DFT results

According to DD-RSH-CAM, a substitutional Ta impurity at the Mg site in ordered Mg<sub>0.75</sub>Cd<sub>0.25</sub>Te [P-43m] (an ordered alloy) has a r<sub>min</sub>(Ta–Te), charge state q = 0 of 2.78 Å, an off-centre displacement of the Ta atom at charge 0 of 0.09 Å, a r<sub>min</sub>(Ta–Te), charge state q = -1 of 2.78 Å and an off-centre displacement of the Ta atom at charge -1 of 0.32 Å.